HSE06 hybrid DFT run on 4H-SiC, selenium substitutional on carbon (Se(C)), 4H polytype, C(h) site, q = +1, S = 1/2, symmetry ~Cs finished: total spin-up minus spin-down population of the C atoms = 0.28 electrons, total spin-up minus spin-down population of the Se atoms = 0.02 electrons, total spin-up minus spin-down population of the Si atoms = 0.70 electrons